{"formula": "LiLa2CuO2S2", "sg": "P-4m2", "case": "Cd substituting for Cu, 1 in 4", "xc": "MACE-MPA-0 (machine-learned potential)", "substitution energy [eV]": 0.59}
{"formula": "Pb₃Se₂Te", "sg": "P2/m", "xc": "HSEsol", "calculated widest gap near the Fermi level [eV]": 0.545, "calculated gap between filled and empty levels [eV]": 0.545}
{"formula": "ZrHfS₂Te₂", "sg": "C2/m", "case": "ultrathin sheet, 2 layers thick", "xc": "optB88-vdW", "density of states within about 0.2 eV of the Fermi level [states/eV per atom]": 0.135}
{"formula": "Cu2CdSiSe2Te2", "sg": "Fmm2", "case": "Ag substituting for Cu, 6.25% Ag", "xc": "GGA-PBEsol", "calculated gap between filled and empty levels [eV]": 0.186}